Computed values

PET-OMAD-S (machine-learned potential) gives monoclinic Na3LiH4Se4 (P2) (remark: doubtful: the cell and its end members may not have kept one structure) an energy of mixing from LiHSe and NaHSe in the Ama2 structure of 11.21 meV/atom.